Simulation summary

Task: estimate the DFT (r2SCAN) result for monoclinic Ag$_6$Cl$_5$F (C2/m).
Answer: main component V$_{zz}$ of the EFG tensor at F -0.21 ×10²¹ V/m² and electric field gradient asymmetry η at the fluorine nucleus 0.23

Q: What does DFT (r2SCAN) give for tetragonal Ag$_4$Y$_5$La (P4/mmm)?
A: The ρ × λ (worst axis) is 30.0 ×10⁻¹⁶ Ω m².

Q: What does r2SCAN + spin-orbit coupling give for orthorhombic Li$_2$O$_2$ (Cmce)?
A: The energy separation of the spin-split valence bands is 0.00 meV, the valence-band spin-splitting coefficient α is 0.00 eV Å, the spin splitting of the conduction band is 0.00 meV and the coefficient α of the linear-in-k spin splitting in the conduction band is 0.00 eV Å.

Task: estimate the r2SCAN+rVV10 shifted to the HSE06 gap result for triclinic C$_4$H$_7$N$_7$O$_4$ (P$\bar{1}$).
Answer: optical absorption edge at 1 μm⁻¹ (direct transitions only) 2.97 eV, theoretical onset energy in excess of the band gap E$_g$ 0.15 eV, optical absorption edge at 10 μm⁻¹ (direct transitions only) 2.99 eV, α at 589 nm (direct transitions only) 0.00 per μm and photovoltaic efficiency limit of a 0.5 μm film from direct optical transitions 3.2 %

Q: What does r2SCAN+rVV10 give for tetragonal C$_{12}$H$_{36}$Cl$_2$P$_4$W (I$\bar{4}$2m)?
A: The W 5d orbital occupancy per atom is 5.1, the normalized first moment of the occupied W 5d projected density of states about the VBM is -1.85 eV, the C 2p orbital occupancy per atom is 3.6, the P 3p orbital occupancy per atom is 2.9, the H 1s orbital occupancy per atom is 0.6 and the normalized first moment of the occupied H 1s projected density of states about the VBM is -6.65 eV.

Task: estimate the r2SCAN+rVV10 shifted to the HSE06 gap result for trigonal NaKTeBr$_6$ (P312).
Answer: optical absorption edge at 1 μm⁻¹ (direct transitions only) 3.23 eV, theoretical onset energy in excess of the band gap E$_g$ 0.04 eV, optical absorption edge at 10 μm⁻¹ (direct transitions only) 3.29 eV, α at 589 nm (direct transitions only) 0.00 per μm and photovoltaic efficiency limit of a 0.5 μm film from direct optical transitions 2.6 %

Q: What does DFT (r2SCAN) give for monoclinic Zn$_8$Au$_3$Sr$_3$ (C2/m)?
A: The interband contribution to ε$_2$ at 3 eV is 8.5 and the interband contribution to ε$_2$ at 5 eV is 5.1.

Task: estimate the DFT (r2SCAN) result for tetragonal Pd$_4$CaSi$_2$ (P4$_2$/mnm).
Answer: Drude plasma frequency 4.39 eV, v$_F$,rms 4.81 ×10⁵ m/s, product of resistivity and mean free path 13.5 ×10⁻¹⁶ Ω m², min. plasma freq. 3.98 eV, maximum Drude plasma frequency 5.10 eV and figure of merit ρλ along the optimal transport axis 11.9 ×10⁻¹⁶ Ω m²

Task: estimate the r2SCAN+rVV10 result for rhombohedral SiI$_3$ (R$\bar{3}$).
Answer: theoretical direct band gap 3.18 eV and theoretical fundamental gap including spin–orbit effects 2.97 eV

Q: What does r2SCAN+rVV10 give for triclinic C$_3$H$_9$IN$_6$O (P$\bar{1}$)?
A: The ΔE(VB1–VB2) is 0.06 eV.

Task: estimate the DFT (r2SCAN) result for tetragonal Sn$_4$Ga$_3$In$_8$ (P$\bar{4}$m2).
Answer: width of the hyperbolic region 0.00 eV and average interband ε₂ between 800 and 2500 nm 113

Q: What does DFT (r2SCAN) give for La2Ni5B4 (C2/m)?
A: The La 5d orbital occupancy per atom is 2.2, the centre of gravity of the occupied La 5d states with respect to the Fermi energy is -2.98 eV, the La 4f orbital occupancy per atom is 0.2, the centre of gravity of the occupied La 4f states with respect to the Fermi energy is -2.05 eV, the Ni 3d orbital occupancy per atom is 8.8 and the centre of gravity of the occupied Ni 3d states with respect to the Fermi energy is -2.23 eV.

Task: estimate the DFT (r2SCAN) result for orthorhombic In$_3$Pt$_2$Sc$_2$Y (Amm2).
Answer: main component V$_{zz}$ of the EFG tensor at Y 7.20 ×10²¹ V/m², electric field gradient asymmetry η at the yttrium nucleus 0.57, main component V$_{zz}$ of the EFG tensor at Sc 3.75 ×10²¹ V/m², electric field gradient asymmetry η at the scandium nucleus 0.34, Sc quadrupolar coupling constant C$_Q$ (absolute value) 19.9 MHz and maximum scandium nuclear quadrupole resonance (NQR) frequency 4.22 MHz

Task: estimate the r2SCAN shifted to the HSE06 gap result for LiErO2 (P21/c).
Answer: refractive index n (λ → ∞) 1.82, electronic part of the relative permittivity (ε$_{el}$) 3.30, refractive index n (λ = 589 nm) 1.84, long-wavelength refractive-index anisotropy 0.023, refractive-index anisotropy at 589 nm 0.025 and V-number 47

Q: What does r2SCAN+rVV10 give for monoclinic SrNaI$_2$Br (P2$_1$/m)?
A: The ΔE(VB1–VB2) is 0.00 eV.

Task: estimate the DFT (r2SCAN) result for TiIrGe (P-62c).
Answer: average Bader volume per Ti atom 9.8 Å3, average Bader volume per Ir atom 21.5 Å3 and average Bader volume per Ge atom 15.1 Å3

Task: estimate the DFT (r2SCAN) result for hexagonal RuZrC (P$\bar{6}$2m).
Answer: average Bader volume per Zr atom 11.7 Å3, average Bader volume per Ru atom 15.0 Å3 and average Bader volume per C atom 11.2 Å3

Q: What does DFT (r2SCAN) give for monoclinic Pd$_3$Si (C2/m)?
A: The real part of the dielectric function at 633 nm is -5.5 and the imaginary relative permittivity (2nk) at 633 nm is 26.

Task: estimate the r2SCAN + spin-orbit coupling result for orthorhombic KLiN$_2$H$_4$ (Pnma).
Answer: energy separation of the spin-split valence bands 0.00 meV, valence-band spin-splitting coefficient α 0.00 eV Å, spin splitting of the conduction band 0.00 meV and coefficient α of the linear-in-k spin splitting in the conduction band 0.00 eV Å

Task: estimate the r2SCAN+rVV10 result for monoclinic KRbSiSeS$_2$ (C2/m).
Answer: theoretical direct band gap 2.94 eV

Task: estimate the DFT (r2SCAN) result for tetragonal Rh$_4$La$_2$As$_3$P (P$\bar{4}$m2).
Answer: average Bader volume per La atom 20.4 Å3, average Bader volume per Rh atom 18.0 Å3, average Bader volume per As atom 17.9 Å3 and average Bader volume per P atom 16.1 Å3

Q: What does hybrid DFT (HSE06) give for TiRhP (Pnma)?
A: The theoretical electronic band gap is 0.0 eV.

Task: estimate the DFT (r2SCAN) result for eta-Ni$_2$Ti$_4$O.
Answer: average Bader volume per Ti atom 11.0 Å3, average Bader volume per Ni atom 17.9 Å3 and average Bader volume per O atom 9.8 Å3

Q: What does DFT (r2SCAN) give for cubic AlAu$_6$Sr$_2$ (Fm$\bar{3}$m)?
A: The lightness (L*) is 86, the a* (CIELAB colour) is 0.00, the b* value is -4 and the C*$_{ab}$ is 4.

Task: estimate the DFT (r2SCAN) result for tetragonal AlGaPt$_2$Y (I$\bar{4}$m2).
Answer: main component V$_{zz}$ of the EFG tensor at Y 8.83 ×10²¹ V/m², electric field gradient asymmetry η at the yttrium nucleus 0.00, main component V$_{zz}$ of the EFG tensor at Ga -1.51 ×10²¹ V/m², electric field gradient asymmetry η at the gallium nucleus 0.00, Ga quadrupolar coupling constant C$_Q$ (absolute value) 6.26 MHz and maximum gallium nuclear quadrupole resonance (NQR) frequency 3.13 MHz

Task: estimate the DFT (r2SCAN) result for hexagonal Ta$_3$RhS$_6$ (P6$_3$22).
Answer: bulk modulus B$_0$ 110 GPa

Q: What does DFT (r2SCAN) give for In2S3 (C2/m)?
A: The Pugh ratio (K/G) is 2.71, the longitudinal elastic wave velocity (v$_l$) is 4.47 km s⁻¹, the transverse speed of sound is 2.23 km s⁻¹, the average acoustic velocity is 2.50 km s⁻¹, the Debye temperature (Θ$_D$) is 258 K and the κ$_{ph}$,min is 0.60 W m-1 K-1.

Q: What does r2SCAN+U give for triclinic NbCrF$_6$ (P$\bar{1}$)?
A: The net spin moment is 0.0 Bohr magnetons per atom.

Task: estimate the hybrid DFT (HSE06) result for triclinic Ag$_4$LiF$_7$ (P1).
Answer: theoretical direct band gap 1.75 eV

Q: What does r2SCAN+rVV10 give for triclinic Ag$_3$Ru(NH$_3$)$_6$(CN)$_6$·2H$_2$O (P$\bar{1}$)?
A: The O quadrupolar coupling constant C$_Q$ (absolute value) is 8.65 MHz and the maximum oxygen nuclear quadrupole resonance (NQR) frequency is 2.35 MHz.

Task: estimate the r2SCAN+rVV10 result for orthorhombic CuC$_2$N$_3$ (Cmcm).
Answer: average electron effective mass 0.38 mₑ

Task: estimate the DFT (r2SCAN) result for Ta3MnB7 (Cmcm).
Answer: theoretical fundamental gap including spin–orbit effects 0.00 eV